tetragonal Ti<sub>2</sub>MnPt<sub>2</sub>CuGa<sub>2</sub> [P-4m2] by r2SCAN -> electron occupation of the 3d subshell per titanium atom 2.9, centroid of the occupied Ti 3d PDOS (E<sub>F</sub> = 0) -2.53 eV, electron occupation of the 3d subshell per manganese atom 5.7, centroid of the occupied Mn 3d PDOS (E<sub>F</sub> = 0) -2.70 eV, electron occupation of the 5d subshell per platinum atom 8.9, centroid of the occupied Pt 5d PDOS (E<sub>F</sub> = 0) -4.54 eV
orthorhombic CaPdSi [Pnma] by r2SCAN -> first-neighbor distance r(Pd–Si) 2.53 Å, first-neighbor distance r(Ca–Pd) 2.98 Å
AgInTiTe3 [P21/m] by r²SCAN+rVV10 -> computed band gap E<sub>g</sub> 0.00 eV
monoclinic Ca(NH<sub>2</sub>SO<sub>3</sub>)<sub>2</sub>·4H<sub>2</sub>O [C2/c] by r²SCAN+rVV10 -> B/G 2.29, longitudinal acoustic velocity 5.03 km s⁻¹, transverse wave speed c<sub>T</sub> 2.64 km s⁻¹, average elastic wave velocity v<sub>m</sub> 2.95 km s⁻¹, Θ<sub>D</sub> 423 K, glass limit of κ<sub>lat</sub> 1.3 W/m-K
tetragonal Yb<sub>2</sub>NpO<sub>6</sub> [P4<sub>2</sub>/mnm] by r²SCAN+U -> ⟨q<sub>Bader</sub>⟩(Yb) 2.19 e, ⟨q<sub>Bader</sub>⟩(Np) 2.86 e, ⟨q<sub>Bader</sub>⟩(O) -1.21 e
rhombohedral Ca<sub>3</sub>Pt<sub>8</sub>As [R3m] by r2SCAN -> reflectance (λ = 450 nm) 54 %, reflectance (λ = 550 nm) 56 %, reflectance (λ = 633 nm) 55 %, reflectance (λ = 650 nm) 56 %
hexagonal Ba<sub>3</sub>GdRe<sub>2</sub>O<sub>9</sub> [P6<sub>3</sub>/mmc] by HSE06 -> computed direct gap E<sub>g</sub>^dir 0.63 eV
tetragonal YHgPb<sub>2</sub> [P4/mmm] by r2SCAN -> reflectance (λ = 450 nm) 64 %, reflectance (λ = 550 nm) 69 %, reflectance (λ = 633 nm) 70 %, reflectance (λ = 650 nm) 70 %
monoclinic Ca<sub>2</sub>NbMoO<sub>6</sub> [C2/m] by HSE06 -> computed direct gap E<sub>g</sub>^dir 2.11 eV
rhombohedral Rb<sub>2</sub>BaZn<sub>3</sub>F<sub>12</sub> [R-3m] by r2SCAN -> spontaneous magnetization 0.083 T, spin polarization at the Fermi level -100 %
cubic SrPtP [P2<sub>1</sub>3] by r2SCAN -> principal EFG component V<sub>zz</sub> at the Sr site -0.16 ×10²¹ V/m², asymmetry parameter η of the Sr EFG tensor 0.00, Sr NQCC (absolute value) 1.21 MHz, highest nuclear quadrupole resonance frequency of strontium 0.202 MHz, principal EFG component V<sub>zz</sub> at the P site -1.90 ×10²¹ V/m², asymmetry parameter η of the P EFG tensor 0.00
trigonal KMnRuO<sub>6</sub> [P312] by r2SCAN -> electron band mass 6.00 mₑ